{"compound": "In2Al2PSb3", "space_group": "R3m", "system": "-2% biaxial strain in the (0001) plane", "method": "AM05", "volume per atom [Å^3/atom]": 29}
{"compound": "Zn₂SnPbSb₄", "space_group": "I-4", "system": "6 GPa", "method": "PET-OMat-S (machine-learned potential)", "lowest ω_opt(Γ) (< 0 if imaginary) [cm^-1]": 18.37}